1. TiNi2CuAl2 in Amm2: LDA D(E) averaged from about 0.4 eV below to about 0.4 eV above E_F 0.714 states/eV per atom
2. Y5N in R-3m, point defect O_N, sublattice concentration 1/4: HSE03 D(E) averaged from about 0.4 eV below to about 0.4 eV above E_F 0.971 states/eV per atom
3. Ni3PtSi4 in P21/m: r2SCAN-L D(E) averaged from about 0.4 eV below to about 0.4 eV above E_F 0.289 states/eV per atom
4. Heusler AlRh2Mn, point defect Cr_Mn, sublattice concentration 1/8: r²SCAN D(E) averaged from about 0.4 eV below to about 0.4 eV above E_F 0.458 states/eV per atom, near-E_F spin polarization 59.02 %, net spin magnetic moment per cell 32.89 μ_B, max. atomic spin moment m_s 3.873 μ_B